clean (1̄11) face of HfO₂ in the monoclinic phase, Cl atom (bonded to Ta; Cl-Ta 2.32 Å) of intact adsorbed TaCl5, surface concentration Γ = 0.76 nm⁻² / r2SCAN ΔSCF on r2SCAN+rVV10 geometries (remark: not checked against measurements) / Cl 2p3/2 chemical shift referenced to gas-phase TaCl₅, mean of 5 Cl bonded to Ta: -2.18 eV / Cl 2p3/2 initial-state CLS relative to the Cl bonded to Ta in the free TaCl₅ molecule, mean of 5 such atoms: -1.12 eV / final-state relaxation contribution to the Cl 2p3/2 core-level binding-energy shift vs. gaseous TaCl₅ (Cl bonded to Ta, mean over 5 such atoms): -1.06 eV
an extra H atom in amorphous Ta50Si20N30, in one cell, at the highest saddle of the easiest endless path, with nearby atoms Si 1.88, Ta 1.91, Ta 2.35 Å away, without zero-point energy / RPBE on rescaled r2SCAN geometries (remark: not checked against measurements; for H in metallic glasses such barriers are mostly above the measured ones; a learned potential made the glass) / permeation activation energy (per atom, referenced to gas-phase H₂): 0.93 eV / activation energy of the diffusion coefficient: 0.89 eV
amorphous In-Ga-Zn oxide (In:Ga:Zn = 2:1:2), O atom (bonded to 1 In and 2 Zn; to 1 In, 1 Ga and 2 Zn without the defect; 3.25 Å from the defect) at an O vacancy (charge 0; the missing O was bonded to 1 Ga and 3 Zn; nearest metals Zn at 1.2 Å, Ga at 1.9 Å, Zn at 2.3 Å, Zn at 2.6 Å and Zn at 3.6 Å) / DFT (r2SCAN) (remark: not checked against measurements; a learned potential made the glass; with the core hole its sign may differ) / initial-state ΔBE(O 1s) vs. the O mean in the defect-free film: -0.07 eV / initial-state O 1s core-level binding energy shift relative to the same atom in the defect-free structure: -0.39 eV
carborundum in F4̄3m, no. 216, Ge on Si's site at the Si core of the Lomer edge dislocation, Burgers vector 1/2⟨110⟩, line along ⟨110⟩, glide plane (001), core structure: 5/7 ring, one defect per 12.3 Å of line / DFT (r2SCAN) (remark: this method missed its lab check in Si; the crystal between the cell's cores is strongly sheared) / defect–dislocation binding energy for q = 0, positive for attraction: 0.44 eV
SiHCl₃* → SiHCl₂* + Cl* on Si-terminated tetragonal WSi₂(112) with 14.5 preadsorbed Si atoms/nm², lateral cell area: 1.24 nm² / r2SCAN+rVV10//rev-vdW-DF2 (remark: the same calculation in rev-vdW-DF2 missed its lab check on clean surfaces' barriers; an adsorbed state may be short-lived; the search may have missed a lower arrangement of the layer; the saddle is mainly another motion than the bond's breaking) / forward activation barrier from the adsorbed reactant: 0.44 eV
single Ti adatom on monolayer h-BN under 3% of biaxial tension / transition-state theory on PBEsol with r2SCAN+rVV10's prefactor (remark: the same calculation in r2SCAN+rVV10 missed its lab check on barriers; a closer site of lower spin may have been missed) / site-to-site jump frequency per path along the easiest direction at 25 °C: 3.1e+07 s⁻¹ / site-to-site jump frequency per path along the easiest direction at 100 °C: 3.5e+08 s⁻¹ / site-to-site jump frequency per path along the easiest direction at 250 °C: 5.4e+09 s⁻¹ / site-to-site jump frequency per path along the easiest direction at 400 °C: 2.5e+10 s⁻¹
stibnite antimony(III) sulfide in Pnma, no. 62, Cr_Sb, substitutional on Wyckoff letter c (multiplicity 4), sulfur coordination number 5, mean neighbour distance 2.70 Å / hybrid DFT (HSE06) (remark: this method missed its lab check on levels) / ZPL (h⁺ capture at q = -1): 1.08 eV / lattice relaxation energy for hole capture by the -1 charge state: 0.66 eV / average vibrational quantum for hole capture by a center of charge -1: 28 meV / lower bound on the HR factor for hole capture at charge -1: 23.6 / classical barrier height Eb for nonradiative h⁺ capture at q = -1: 0.07 eV
Rh(CH2CHCHCH2)Cp adsorbed on Rh(211) precovered with 1.7 (Cp) per nm², lateral cell area: 1.78 nm² / optB88-vdW//rev-vdW-DF2 (remark: the same calculation in rev-vdW-DF2 missed its lab check on clean surfaces; the search may have missed a lower arrangement of the layer) / formation energy (against Rh(CH2CHCHCH2)Cp(g)): -2.72 eV / adsorption energy difference from the bare surface (positive if weaker): 1.07 eV
outward transport of oxygen atoms at the NbSi₂ (101̄2) facet terminated by silicon, 5 O adatoms per cell (4.9 per nm²), the least tightly bound one going from its lowest-energy absorbed state 2.15–4.3 Å deep to the lowest-energy one up to 2.15 Å deep, the rest staying on the surface / rev-vdW-DF2 (remark: not checked against measurements; not the effective barrier, as the route passes a lower minimum that would trap the atom) / energy of the saddle point relative to the starting site, without zero-point energy: 0.75 eV
titanium trialuminide in I4/mmm, no. 139, P trapped at a vacancy of Al, lowest-energy Al site, P coordinated by 4 Ti and 8 Al / DFT (r2SCAN) / Bader charge on P: -1.61 e / P Bader volume: 21.0 Å³
bare α-quartz SiO₂(0001), siloxane-reconstructed, one impact of a neutral 50 eV Ar atom, incident along the normal, aimed at a point 0.1 Å from the highest Si atom, on a line that passes 1.57 Å from O at the top and 1.51 Å from O 0.1 Å below the top, slab at 0 K / r2SCAN molecular dynamics (remark: not checked against measurements; one trajectory, not a mean) / kinetic energy Ek of Ar after scattering from the surface: 2.58 eV / fraction of incident energy retained by the reflected Ar: 5.2 % / θ_out of reflected Ar w.r.t. the surface normal: 23 degrees / angle between the incident and final velocities of the scattered Ar: 157 degrees
Ga₂O₃ with an amorphous structure, O atom (of a hydroxyl; neighbours Ga at 1.86 Å (which has 4 O), Ga at 1.91 Å (5 O); H at 0.991 Å; 0.99 Å from the defect) at interstitial H (charge -1; as a hydroxyl; nearest metals Ga at 2.5 Å, Ga at 2.5 Å, Ga at 2.7 Å, Ga at 3.2 Å and Ga at 3.2 Å) / HSE06 on r2SCAN geometries (remark: such values missed their lab check; a learned potential made the glass; metals trap two of the electrons) / oxygen-17 quadrupolar coupling C_Q: 7.19 MHz / ηQ: 0.79
In at the fcc Cu Σ27(115)[11̄0] symmetric tilt grain boundary, one solute per 1.00 nm² of GB, occupying the most loosely packed Cu site / DFT (r2SCAN) (remark: this method missed its lab check) / energy of the segregated solute minus that of the solute on a substitutional site in bulk Cu: -0.66 eV
reaction Al(N(CH3)2)(dmap)* → Al(N(CH3)2)* + dmap* on Al-terminated Ni2Al3(10-11), dmap: 1-dimethylamino-2-propoxide / harmonic transition-state theory on rev-vdW-DF2 (remark: this method missed its lab check on barriers) / log₁₀ of the forward rate constant kf (s⁻¹) at 200 °C: -6.2 / log₁₀ of the forward rate constant kf (s⁻¹) at 300 °C: -2.9 / log₁₀ of the forward rate constant kf (s⁻¹) at 400 °C: -0.6 / log10 of the reverse reaction rate per site in s⁻¹ at unit coverages and 300 °C: -1.6
zinc-blende GaSb in F-43m, Cr on Ga's site, in its lowest form at each charge / DD-r2SCAN (remark: not checked against measurements) / relaxation volume in charge state -1 with the Fermi level at the valence band maximum: 3.2 Å³ / relaxation volume for q = -1, EF at the CBM: -20.0 Å³ / lowest (most negative or least positive) strain derivative of the formation energy among defect orientations, (001) biaxial tension, charge state -1, Fermi level at the valence band maximum: -73 meV/% / maximum dE_f/dε over defect orientations for biaxial tensile strain in the (001) plane, q = -1, EF at the VBM: 17 meV/% / strain sensitivity of the defect formation energy under [110] uniaxial tensile stress, signed minimum over orientations (q = -1, Fermi level at VBM): -35 meV/% / formation energy change per unit tensile strain under [110] uniaxial stress, highest value over orientations, q = -1, EF at the valence band maximum: 8 meV/%
the reactant complex of the gas-phase abstraction Ru(CH2CHCHCH2)(PhEt) + Br → Ru(cyclo[C(CHCH3)CHCHCHCHCH])(CH2CHCHCH2) + HBr, doublet; PhEt: ethylbenzene / ωB97X-D3(BJ) / entropy with respect to the infinitely separated reactants (298 K, 1 bar): -85.6 J/(mol K) / bond length d_Ru–Br of the additional bond between the two reacting species: 2.46 Å / Mayer bond index of the additional Ru–Br bond joining the two reactants: 0.78 / Hirshfeld partial charge summed over the first reactant's atoms: 0.37 e / fragment spin population of reactant 1: 0.93
amorphous In-Zn mixed oxide with a molar In-to-Zn ratio of 1:5, O atom (bonded to 1 In and 3 Zn; 3.89 Å from the defect) at interstitial H (charge -1; as a hydroxyl; nearest metals Zn at 2.0 Å, Zn at 2.3 Å, Zn at 2.5 Å, Zn at 2.5 Å and Zn at 2.8 Å) / DFT (r2SCAN) (remark: not checked against measurements; a learned potential made the glass; it may ionize in a larger cell; metals trap two of the electrons, and in HSE06 such forms are almost never as stable as charge +1; without the cell's charged background, about 0.2 eV higher per unit of positive charge; with the core hole its sign may differ) / initial-state ΔBE(O 1s) vs. the O mean in the defect-free film: -0.09 eV / initial-state O 1s core-level binding energy shift relative to the same atom in the defect-free structure: -0.10 eV
bare Ta(110), surface Ta atom (bonded to 10 Ta, and to Cl of the adsorbate; 0.1 Å above the adsorbate-free surface's top heavy atom; one of 6 alike) beside reacted SiCl4 (split into ClSi (on Ta) and 3 × Cl (on Ta)), coverage 0.81 per nm² / r2SCAN+rVV10 (remark: other products may be lower) / smallest bond length d(Ta–Ta): 2.74 Å / upper end of the Ta–Ta bond-length range: 3.44 Å / bond length between surface Ta and adsorbate Cl: 2.54 Å
H abstraction from HCOOH* forming COOH* and H* on Ir(111) functionalized with 3.1 acac per nm², 1.61 nm² cell, acac: acetylacetonate / rev-vdW-DF2 (remark: this method missed its lab check on clean surfaces' barriers; the layer has a lower arrangement that the search missed; counts from the reactant's rearranged layer; the top may be too high, as its layer is in a higher form than the reactant's; the search may have missed a lower arrangement of the layer; any barrier to entering the layer is left out) / TS energy vs. gas-phase reactant: 0.03 eV
defect complex of N_O and H near the interface of amorphous HfO₂ on amorphous InGa₃Zn₂O₈, 0.6 Å from interface 1 on the amorphous InGa₃Zn₂O₈ side / HISS (remark: one site in one model; includes a wider rearrangement of the stack; the passivant doesn't stay bonded at the defect; not checked against measurements) / binding energy of H relative to a free H atom (positive if bound), charge state +4 before and after binding: 3.93 eV / binding energy of H relative to a free H atom (positive if bound), charge state +3 before and after binding: 3.19 eV / binding energy of H relative to a free H atom (positive if bound), charge state +2 before and after binding: 2.96 eV / binding energy of H relative to a free H atom (positive if bound), charge state +1 before and after binding: 3.16 eV
amorphous MgAl2O4, reaction Mg-O + HF → Mg-F + H-O of one molecule with one Mg-O bond, at one 2.2 Å bond picked as typical, with the attacked Mg bonded to 5 O, and the leaving O to 2 Al and 2 Mg at angles of 90°, 95° and 106° to the bond, in the product / r2SCAN+rVV10 (remark: a learned potential made the glass; other bonds change too; the molecule falls apart with no barrier) / distance between the attacked Mg and the leaving O: 3.10 Å / distance between the attacked Mg and the F of the molecule: 2.09 Å / r(F_mol···H_transferred): 3.60 Å / internuclear distance r from the migrating H to the leaving-group O: 0.98 Å
amorphous In-Ga-Zn-O (In:Ga:Zn = 1:4:1), O atom (bonded to 1 In and 2 Ga at 1.84 to 2.24 Å), quenched, defect-free, sample ID 8 / LAK on r2SCAN geometries (remark: such values missed their lab check; a learned potential made the glass) / oxygen-17 quadrupolar coupling C_Q: 3.88 MHz
elementary step CH₃OH* → CH₃* + OH* on Mo(321) at an I precoverage of 6.3 nm⁻², lateral cell area: 1.11 nm² / RPBE//rev-vdW-DF2 (remark: not checked against measurements) / reaction energy relative to isolated adsorbed species, without coadsorbate interactions: -1.08 eV
amorphous In-Zn mixed oxide with a molar In-to-Zn ratio of 2:1, Zn atom (neighbours O at 1.94, 1.97, 1.98 and 2.05 Å; nearest metal Zn at 2.49 Å; 3.64 Å from the defect) at interstitial H (charge +1; as a hydroxyl; nearest metals In at 2.6 Å, In at 2.7 Å, In at 2.7 Å, Zn at 2.8 Å and In at 2.9 Å) / LAK on r2SCAN geometries (remark: such values missed their lab check; a learned potential made the glass; includes a lasting rearrangement of the glass) / C_Q (e²qQ/h) of ⁶⁷Zn: 27.3 MHz / ηQ: 0.45
gallium(III) nitride, Zn_Ga–v_Ga pair, charge -1, spin 3/2, about C1 symmetry, nucleus: Ga with 4 N at 1.90 to 1.97 Å, 1.9 Å from the atom with the most spin / DD-PBE0 on HSE06 geometries / ⁶⁹Ga quadrupole coupling constant: 14.0 MHz / atomic spin population (Voronoi partitioning): -0.003 electrons
clean MgO(100), ordered monolayer of the alcohol C4H10O (R-OH → RO* + H*, R = butyl, H* on a surface anion), packing density 3.25 molecules/nm², 2 per supercell / rev-vdW-DF2 (remark: this kind of calculation missed its lab check; such tilts were far too large; protons moved, so the layer isn't quite the equation's product) / mean polar angle of the tail axes w.r.t. the surface normal: 75 degrees
InAl₃P₄ in P4̄3m, no. 215, Sn_P, chemically ordered alloy / DD-RSH-CAM (remark: this method missed its lab check on levels) / zero-phonon energy for electron capture at a centre of charge 0: 1.36 eV / Franck-Condon shift dFC for capture of an electron by a center of charge 0: 0.30 eV / mean phonon energy of the q → q − 1 electron-capture transition with q = 0: 31 meV / S (Huang–Rhys, lower bound) for e⁻ capture at q = 0: 9.9 / classical energy barrier to non-radiative electron capture by the defect in charge state 0: 0.93 eV / PL peak position for radiative electron capture by the 0 charge state: 1.06 eV
bare tetragonal W2N(001), of the β-Mo2N type, ordered monolayer of the thiol C10H5F17S (R-SH → RS* + ½ H2, R = 1H,1H,2H,2H-perfluorodecyl), 2.18 molecules per nm², 2 per cell / rev-vdW-DF2 (remark: this kind of calculation missed its lab check; such changes were mostly too negative) / work function shift ΔΦ on coating: -0.48 eV
amorphous In-Ga mixed oxide with a molar In-to-Ga ratio of 2:1, O atom (bonded to 2 In and 1 Ga; 3.58 Å from the defect) at an O vacancy (charge +2; the missing O was bonded to 2 In and 1 Ga; nearest metals Ga at 2.1 Å, In at 2.3 Å, In at 2.4 Å, In at 3.4 Å and In at 3.6 Å) / DFT (r2SCAN) (remark: not checked against measurements; a learned potential made the glass; without the cell's charged background, about 0.2 eV higher per unit of positive charge; with the core hole its sign may differ) / initial-state ΔBE(O 1s) vs. the O mean in the defect-free film: 0.15 eV / initial-state O 1s core-level binding energy shift relative to the same atom in the defect-free structure: 0.22 eV
germanium, Co_Ge, at the measured lattice, charge -1, spin 1, about C3v symmetry, nucleus: Ge with 4 Ge at 2.44 to 2.46 Å, 3.98 Å from the atom with the most spin, mean of 6 alike / PBEsol on HSE06 geometries (remark: a mean over unlike nuclei or directions; sensitive to the k-mesh) / atomic spin population (Voronoi partitioning): 0.024 electrons
zinc-blende GaAs in F-43m, Ca on Ga's site, charge -1, atom: As with 3 Ga at 2.40 Å and 1 Ca at 2.73 Å, 2.7 Å from the defect / PBEsol ΔSCF on r2SCAN geometries (remark: such values missed their lab check; one k-point can split like atoms by about 0.3 eV) / ΔEB(As 3d) relative to the perfect crystal: -0.80 eV
α-AlF₃(011̄2) at the hexacoordinated surface site, reaction Al* + 3 F* + 3 CF3COOH(g) → Al vacancy + Al(CF3COO)3(g) + 3 HF(g) at a top Al atom (originally bonded to 6 F), A = 1.92 nm² per surface cell / ωB97M-V//r2SCAN+rVV10 (remark: r2SCAN+rVV10 missed its lab check on which materials etch) / energy of the overall reaction per atom removed: 5.48 eV